Calculated properties

According to DFT (PBEsol), a neutral H interstitial in GaB4P5 in R3m (30-atom cell) (remark: doubtful: it relaxed to a cell whose proportions differ from the given one's by over 8%) has a density of states within about 0.4 eV of the Fermi energy of 0.100 states/eV per atom.

At the r2SCAN meta-GGA level, N substituting for C (site 5 of 6) in Ta2TiSi3C6 in P3m1 (1 in 18) shows a density of states within about 0.4 eV of the Fermi energy of 0.286 states/eV per atom.

According to DFT (PBEsol), a neutral missing vanadium atom (Va_V) in a sheet of HfVS2Se2 (36-atom cell) has a density of states within about 0.4 eV of the Fermi energy of 0.425 states/eV per atom, a spin polarization near E_F of 24.88 %, a total spin magnetic moment of the cell of 2.742 μ_B and a maximum site-projected spin moment of 1.135 μ_B.

According to HSE06 hybrid DFT, C on the O site (CO) (next to 2 Cu) in Sr2CuO3 (distrontium copper trioxide) in Immm (6.67% C) has a density of states within about 0.4 eV of the Fermi energy of 0.146 states/eV per atom.

According to r2SCAN+SOC, a neutral native W interstitial (W_i) in WP2 (tungsten diphosphide) in C2/m (36-atom cell) has a density of states within about 0.4 eV of the Fermi energy of 0.346 states/eV per atom.

At the DFT (PBEsol) level, Tl on the Ga site (TlGa) (5-fold site) in SrIn4Ga3 in P4/mmm (1 in 12) shows a density of states within about 0.4 eV of the Fermi energy of 0.350 states/eV per atom.

According to optB88-vdW, D024 TiPt3 has a density of states within about 0.4 eV of the Fermi energy of 0.614 states/eV per atom.

At the HSEsol level, a neutral missing Ti atom (VTi) (site 2 of 2) in Ti4InN2S in P-6m2 (32-atom cell) shows a density of states within about 0.4 eV of the Fermi energy of 0.362 states/eV per atom.

According to DFT (PBEsol), MnAg4Pt4 in Cm has a density of states within about 0.4 eV of the Fermi energy of 0.551 states/eV per atom, a spin polarization near E_F of 8.36 %, a maximum site-projected spin moment of 3.813 μ_B and an energy of mixing ΔE_mix (reference states: MnPt8 and MnAg8, both in space group I4/mmm) of 2.709 meV per atom.

According to r2SCAN+D3(BJ), TaNb3Al12 in P2/m has a density of states within about 0.4 eV of the Fermi energy of 0.154 states/eV per atom.

At the HSE06 hybrid DFT level, Ni on the Au site (NiAu) in LaAuAgGe2 in I-4m2 (11.1% Ni) shows a density of states within about 0.4 eV of the Fermi energy of 0.242 states/eV per atom.

At the r2SCAN+rVV10 level, Ti on the Ni site (TiNi) in L12 Ni3Sn (1 in 24) shows a density of states within about 0.4 eV of the Fermi energy of 0.626 states/eV per atom.

At the r2SCAN meta-GGA level, Co3CuAl4 in P4/mmm shows a density of states within about 0.4 eV of the Fermi energy of 0.380 states/eV per atom.

At the r2SCAN meta-GGA level, a neutral N antisite on the C site (NC) in Hf4CN3 in P4/mmm (32-atom cell) shows a density of states within about 0.4 eV of the Fermi energy of 0.260 states/eV per atom.

At the HSE06 hybrid DFT level, Ba4GaO in Pmn2_1 shows a density of states within about 0.4 eV of the Fermi energy of 0.730 states/eV per atom.

According to BEEF-vdW, a neutral Sn antisite on the Ag site (SnAg) (site 1 of 6) in Ag15InSn4 in P4/mmm (40-atom cell) has a density of states within about 0.4 eV of the Fermi energy of 0.310 states/eV per atom.

At the r2SCAN+SOC level, Li on the Ag site (LiAg) (site 6 of 6) in Ag11CuSn3Sb in Pmm2 (1 in 22) shows a density of states within about 0.4 eV of the Fermi energy of 0.254 states/eV per atom.

According to vdW-DF3-opt2, a neutral missing Au atom (VAu) (9-fold site) in SrMg6Au4 in P-6m2 (33-atom cell) has a density of states within about 0.4 eV of the Fermi energy of 0.433 states/eV per atom.

According to r2SCAN-L, Mn3Fe3Ni in R3m has a density of states within about 0.4 eV of the Fermi energy of 1.114 states/eV per atom, a spin polarization near E_F of 11.35 % and a maximum site-projected spin moment of 2.475 μ_B.

At the r2SCAN meta-GGA level, a neutral Co antisite on the Zn site (CoZn) in Y2CoZn in P4/mmm (32-atom cell) shows a density of states within about 0.4 eV of the Fermi energy of 0.620 states/eV per atom, a spin polarization near E_F of 5.08 %, a total spin magnetic moment of the cell of 6.741 μ_B and a maximum site-projected spin moment of 1.583 μ_B.

At the r2SCAN+SOC level, Mo on the Ta site (MoTa) in TaTi3Si2Ge2 in Pmm2 (1 in 4) shows a density of states within about 0.4 eV of the Fermi energy of 0.523 states/eV per atom.

At the vdW-DF-cx level, TcCl3 in C2/m shows a density of states within about 0.4 eV of the Fermi energy of 0.700 states/eV per atom.

At the r2SCAN+D3(BJ) level, TaWMo2Se8 in Cm shows a density of states within about 0.4 eV of the Fermi energy of 0.296 states/eV per atom.

According to WC, Sc4AgCu2Ga in R-3m has a density of states within about 0.4 eV of the Fermi energy of 0.844 states/eV per atom.